Simulation summary

## Sr₂C₃ in Pnnm
DD-RSH-CAM+SOC results
calculated band gap: 2.4 eV

## PbHg₄S₅ in Imm2
GW (G₀W₀@r²SCAN) results
calculated band gap: 1.4 eV

## SiPtO₄ in P2/m
HSE06 hybrid DFT results
calculated band gap: 1.9 eV

## Cd₂Zn₅Te₇ in R3m
PBE0 results
calculated band gap: 2.4 eV